DFT results

Compound	Case	Functional	Remark	Result
bulk Si (Fd-3m) containing C_Si defects at a site fraction of 1.85% (9.2×10²⁰ cm⁻³)	periodic array of neutral dopants, at the undoped r2SCAN lattice, no spin-orbit coupling	TASK on r2SCAN geometries	not checked against measurements	conduction electron group velocity as a fraction of the undoped band's at the filling level for one electron per dopant atom, corrected for folding by the dopant superlattice 0.94; fraction of spectral weight remaining in the unfolded conduction band at the one-electron-per-dopant filling level 91 %; site-projected CB weight on C (at the filling level for 1 electron/dopant) 3.4 %; projected weight of the undoped conduction band on the atom to be replaced, at the level one electron per dopant would reach 1.9 %
Si3Ge (P-4m2) with P on 1.56% of the Ge sites (1.9×10²⁰ cm⁻³)	ordered alloy, periodic array of neutral dopants, at the undoped r2SCAN lattice, no spin-orbit coupling	LAK on r2SCAN geometries	not checked against measurements	doped-to-undoped band velocity ratio at the Fermi surface, corrected for supercell band folding 0.98; unfolded spectral weight at the Fermi level 96 %; P contribution to the band at the Fermi level 2.1 %; site-projected band weight at the Fermi surface (replaced atom, before doping) 0.6 %
ZnO (P63mc) with Sc on 6.25% of the Zn sites (2.6×10²¹ cm⁻³)	periodic array of neutral dopants, at the undoped r2SCAN lattice, no spin-orbit coupling	r2SCAN	not checked against measurements	doped-to-undoped band velocity ratio at the Fermi surface, corrected for supercell band folding 0.99; unfolded spectral weight at the Fermi level 96 %; Sc contribution to the band at the Fermi level 2.4 %; site-projected band weight at the Fermi surface (replaced atom, before doping) 2.6 %
hexagonal 2H-MoSe₂ (P63/mmc) with Se sites 2.08% occupied by P (6.7×10²⁰ dopants/cm³)	bulk layered crystal, periodic array of neutral dopants, at the undoped r2SCAN+rVV10 lattice, no spin-orbit coupling	r2SCAN on r2SCAN+rVV10 geometries	not checked against measurements	doped-to-undoped band velocity ratio at the Fermi surface, corrected for supercell band folding 0.96; unfolded spectral weight at the Fermi level 71 %; P contribution to the band at the Fermi level 6.4 %; site-projected band weight at the Fermi surface (replaced atom, before doping) 0.5 %
bulk Ge (Fd-3m) containing Sb_Ge defects at a site fraction of 0.781% (3.4×10²⁰ cm⁻³)	periodic array of neutral dopants, at the undoped r2SCAN lattice, no spin-orbit coupling, conduction band edge taken at L	HSE06 on r2SCAN geometries	not checked against measurements	doped-to-undoped band velocity ratio at the Fermi surface, corrected for supercell band folding 1; unfolded spectral weight at the Fermi level 99 %; Sb contribution to the band at the Fermi level 2.1 %; site-projected band weight at the Fermi surface (replaced atom, before doping) 0.8 %
In-doped ZnO (P63mc, 2.08% of Zn sites substituted, 8.8×10²⁰ cm⁻³)	periodic array of neutral dopants, at the undoped r2SCAN lattice, no spin-orbit coupling	LAK on r2SCAN geometries	not checked against measurements	doped-to-undoped band velocity ratio at the Fermi surface, corrected for supercell band folding 0.98; unfolded spectral weight at the Fermi level 93 %; In contribution to the band at the Fermi level 7.0 %; site-projected band weight at the Fermi surface (replaced atom, before doping) 0.9 %
In2O3 (Ia-3) with W on 3.12% of the In sites (9.5×10²⁰ cm⁻³)	periodic array of neutral dopants, site beside 6 O, at the undoped r2SCAN lattice, site symmetry 2, no spin-orbit coupling	TASK on r2SCAN geometries	not checked against measurements; another form is close in energy, and other methods may prefer it	doped-to-undoped band velocity ratio at the Fermi surface, corrected for supercell band folding 0.97; unfolded spectral weight at the Fermi level 97 %; W contribution to the band at the Fermi level 0.9 %; site-projected band weight at the Fermi surface (replaced atom, before doping) 1.7 %
heavily aluminum-doped Si₃Ge (P-4m2) with 4.17% silicon-site substitution (1.5×10²¹ cm⁻³)	ordered alloy, periodic array of neutral dopants, site beside 2 Si and 2 Ge, at the undoped r2SCAN lattice, site symmetry mm2, no spin-orbit coupling	r2SCAN	not checked against measurements; another form is close in energy, and other methods may prefer it	doped-to-undoped band velocity ratio at the Fermi surface, corrected for supercell band folding 0.98; unfolded spectral weight at the Fermi level 79 %; Al contribution to the band at the Fermi level 5.4 %; site-projected band weight at the Fermi surface (replaced atom, before doping) 2.8 %